Simulation summary

compound & case & functional & remark & result \\
\hline
solid Ga2(dmae)2Cl4 & molecular crystal, SG P21/c, 2 f.u./primitive cell & r²SCAN+rVV10//rev-vdW-DF2 & the same calculation in rev-vdW-DF2 missed its lab check on differences between like compounds; melting and decomposition are ignored & decimal logarithm of the saturated vapour pressure in Pa at 25 °C -9.0; decimal logarithm of the saturated vapour pressure in Pa at 175 °C -0.5; decimal logarithm of the saturated vapour pressure in Pa at 225 °C 1.2; decimal logarithm of the saturated vapour pressure in Pa at 275 °C 2.6; T$_{sub}$ at a vapor pressure of 1 Torr 531 K \\
solid Mn(CO)5Br & molecular crystal, space group Pnma, 4 formula units per primitive cell & PBE0-D4//rev-vdW-DF2 & the same calculation in rev-vdW-DF2 missed its lab check on differences between like compounds; melting and decomposition are ignored; this method overstates metal-organics' vapor pressures, on average over tenfold & decimal logarithm of the saturated vapour pressure in Pa at -25 °C -1.9; decimal logarithm of the saturated vapour pressure in Pa at 25 °C 1.0; decimal logarithm of the saturated vapour pressure in Pa at 75 °C 3.1; T$_{sub}$ at a vapor pressure of 1 Torr 323 K \\
solid Ir(C6H8)(C5H4Me) (C6H8 has SMILES C1=CCCC=C1) & molecular crystal, SG P21/c, 4 f.u./primitive cell & r²SCAN-D4//rev-vdW-DF2 & the same calculation in rev-vdW-DF2 missed its lab check on differences between like compounds; melting and decomposition are ignored; this method overstates metal-organics' vapor pressures, on average over tenfold & decimal logarithm of the saturated vapour pressure in Pa at 25 °C 0.8; decimal logarithm of the saturated vapour pressure in Pa at 75 °C 3.0; decimal logarithm of the saturated vapour pressure in Pa at 125 °C 4.7; T$_{sub}$ at a vapor pressure of 1 Torr 327 K \\
solid Cu(C7H11N2)(C5H12Si) (C7H11N2 has SMILES CC([NH-])=CC1=NCCC1, C5H12Si has SMILES C=C[Si](C)(C)C) & molecular crystal, space group P21/c, 4 formula units per primitive cell & PBE0-D4//rev-vdW-DF2 & the same calculation in rev-vdW-DF2 missed its lab check on differences between like compounds; melting and decomposition are ignored; this method overstates metal-organics' vapor pressures, on average over tenfold & decimal logarithm of the saturated vapour pressure in Pa at 25 °C -0.1; decimal logarithm of the saturated vapour pressure in Pa at 50 °C 1.3; decimal logarithm of the saturated vapour pressure in Pa at 100 °C 3.4; decimal logarithm of the saturated vapour pressure in Pa at 150 °C 5.1; T$_{sub}$ at a vapor pressure of 1 Torr 341 K \\
solid Sn(Me)Cl3 & molecular crystal, space group Pna21 & r²SCAN-D4//rev-vdW-DF2 & the same calculation in rev-vdW-DF2 missed its lab check on differences between like compounds; melting and decomposition are ignored; this method overstates metal-organics' vapor pressures, on average over tenfold & decimal logarithm of the saturated vapour pressure in Pa at -25 °C 1.4; decimal logarithm of the saturated vapour pressure in Pa at 25 °C 3.6; decimal logarithm of the saturated vapour pressure in Pa at 75 °C 5.1; T$_{sub}$ at a vapor pressure of 1 Torr 263 K \\
solid CH3GeNO (SMILES O=C=[N][GeH3]) & molecular crystal in the Pnma structure, primitive cell containing 4 formula units & rev-vdW-DF2 & this method missed its lab check on differences between like compounds; melting and decomposition are ignored; this functional's sublimation energies depend on the pseudopotentials & decimal logarithm of the saturated vapour pressure in Pa at -125 °C -2.7; decimal logarithm of the saturated vapour pressure in Pa at -75 °C 1.7; decimal logarithm of the saturated vapour pressure in Pa at -25 °C 4.3; decimal logarithm of the saturated vapour pressure in Pa at 25 °C 5.9; T$_{sub}$ at a vapor pressure of 1 Torr 205 K \\
solid Bi(OtBu)3 & molecular crystal, space group P63, 6 formula units per primitive cell & r²SCAN+rVV10//rev-vdW-DF2 & the same calculation in rev-vdW-DF2 missed its lab check on differences between like compounds; melting and decomposition are ignored & decimal logarithm of the saturated vapour pressure in Pa at 25 °C -3.7; decimal logarithm of the saturated vapour pressure in Pa at 75 °C -0.7; decimal logarithm of the saturated vapour pressure in Pa at 125 °C 1.6; decimal logarithm of the saturated vapour pressure in Pa at 175 °C 3.4; T$_{sub}$ at a vapor pressure of 1 Torr 411 K \\
solid Cu2(C10H21N2)2 (C10H21N2 has SMILES CCC(C)N=C(C)[N-]C(C)CC) & molecular crystal, space group C2/c, 2 formula units per primitive cell, an ordered model of a disordered crystal & rev-vdW-DF2 & this method missed its lab check on differences between like compounds; melting and decomposition are ignored; this method overstates metal-organics' vapor pressures, on average over tenfold; the crystal's structure is less sure, from a coarse mesh; a very soft mode may overstate the entropy and pressure; this functional's sublimation energies depend on the pseudopotentials & decimal logarithm of the saturated vapour pressure in Pa at 25 °C -5.8; decimal logarithm of the saturated vapour pressure in Pa at 125 °C 0.2; decimal logarithm of the saturated vapour pressure in Pa at 175 °C 2.1; decimal logarithm of the saturated vapour pressure in Pa at 225 °C 3.7; T$_{sub}$ at a vapor pressure of 1 Torr 448 K \\
solid Mo(C5H5)(CF3)(CO)3 (CF3 has SMILES F[C-](F)F) & molecular crystal, space group P1, 1 formula unit per primitive cell & rev-vdW-DF2 & this method missed its lab check on differences between like compounds; melting and decomposition are ignored; this method overstates metal-organics' vapor pressures, on average over tenfold; this functional's sublimation energies depend on the pseudopotentials & decimal logarithm of the saturated vapour pressure in Pa at 25 °C -0.1; decimal logarithm of the saturated vapour pressure in Pa at 75 °C 2.2; decimal logarithm of the saturated vapour pressure in Pa at 125 °C 3.9; T$_{sub}$ at a vapor pressure of 1 Torr 347 K \\
solid W(acac)(OMe)3O & molecular crystal, space group P21/c, 4 formula units per primitive cell & PBE0-D4//rev-vdW-DF2 & the same calculation in rev-vdW-DF2 missed its lab check on differences between like compounds; melting and decomposition are ignored; this method overstates metal-organics' vapor pressures, on average over tenfold & decimal logarithm of the saturated vapour pressure in Pa at 25 °C -1.6; decimal logarithm of the saturated vapour pressure in Pa at 75 °C 1.1; decimal logarithm of the saturated vapour pressure in Pa at 125 °C 3.2; decimal logarithm of the saturated vapour pressure in Pa at 175 °C 4.8; T$_{sub}$ at a vapor pressure of 1 Torr 371 K \\
solid CH3NOSi (SMILES O=C=N[SiH3]) & molecular crystal in the Pnma structure, primitive cell containing 4 formula units & r²SCAN-D4//rev-vdW-DF2 & the same calculation in rev-vdW-DF2 missed its lab check on differences between like compounds; melting and decomposition are ignored; a very soft mode may overstate the entropy and pressure & decimal logarithm of the saturated vapour pressure in Pa at -150 °C -3.3; decimal logarithm of the saturated vapour pressure in Pa at -100 °C 1.9; decimal logarithm of the saturated vapour pressure in Pa at -50 °C 4.8; decimal logarithm of the saturated vapour pressure in Pa at 25 °C 7.2; T$_{sub}$ at a vapor pressure of 1 Torr 176 K \\
solid Rh(hfac)(C2H4)2 & molecular crystal in the Pnma structure, primitive cell containing 4 formula units & r²SCAN+rVV10//rev-vdW-DF2 & the same calculation in rev-vdW-DF2 missed its lab check on differences between like compounds; melting and decomposition are ignored & decimal logarithm of the saturated vapour pressure in Pa at -25 °C -4.9; decimal logarithm of the saturated vapour pressure in Pa at 25 °C -1.3; decimal logarithm of the saturated vapour pressure in Pa at 75 °C 1.3; T$_{sub}$ at a vapor pressure of 1 Torr 369 K \\
solid Si6Cl12 (SMILES Cl[Si]1(Cl)[Si](Cl)(Cl)[Si](Cl)(Cl)[Si](Cl)(Cl)[Si](Cl)(Cl)[Si]1(Cl)Cl) & molecular crystal, space group C2/c, 2 formula units per primitive cell & rev-vdW-DF2 & this method missed its lab check on differences between like compounds; melting and decomposition are ignored; this functional's sublimation energies depend on the pseudopotentials & decimal logarithm of the saturated vapour pressure in Pa at 25 °C -2.9; decimal logarithm of the saturated vapour pressure in Pa at 75 °C -0.2; decimal logarithm of the saturated vapour pressure in Pa at 125 °C 1.8; decimal logarithm of the saturated vapour pressure in Pa at 175 °C 3.3; T$_{sub}$ at a vapor pressure of 1 Torr 409 K \\
solid-phase GeBr$_4$ & molecular crystal, SG P21/c, 4 f.u./primitive cell & r²SCAN+rVV10//rev-vdW-DF2 & the same calculation in rev-vdW-DF2 missed its lab check on differences between like compounds; melting and decomposition are ignored & decimal logarithm of the saturated vapour pressure in Pa at -50 °C -0.1; decimal logarithm of the saturated vapour pressure in Pa at 0 °C 2.4; decimal logarithm of the saturated vapour pressure in Pa at 25 °C 3.3; decimal logarithm of the saturated vapour pressure in Pa at 50 °C 4.0; T$_{sub}$ at a vapor pressure of 1 Torr 267 K \\
solid-phase HfI$_4$ & C2/c chain phase, primitive cell of 4 formula units & PBE0-D4//rev-vdW-DF2 & the same calculation in rev-vdW-DF2 missed its lab check on differences between like compounds; melting and decomposition are ignored; the crystal's vibrations may need more k-points & decimal logarithm of the saturated vapour pressure in Pa at 25 °C -6.6; decimal logarithm of the saturated vapour pressure in Pa at 150 °C -0.3; decimal logarithm of the saturated vapour pressure in Pa at 200 °C 1.3; decimal logarithm of the saturated vapour pressure in Pa at 250 °C 2.6; T$_{sub}$ at a vapor pressure of 1 Torr 505 K \\
solid-phase Co$_2$(CO)$_8$ & molecular crystal, SG P21/m, 4 f.u./primitive cell & rev-vdW-DF2 & this method missed its lab check on differences between like compounds; melting and decomposition are ignored; this method overstates metal-organics' vapor pressures, on average over tenfold; this functional's sublimation energies depend on the pseudopotentials & decimal logarithm of the saturated vapour pressure in Pa at -50 °C -1.7; decimal logarithm of the saturated vapour pressure in Pa at 0 °C 1.8; decimal logarithm of the saturated vapour pressure in Pa at 25 °C 3.1; decimal logarithm of the saturated vapour pressure in Pa at 50 °C 4.2; T$_{sub}$ at a vapor pressure of 1 Torr 279 K \\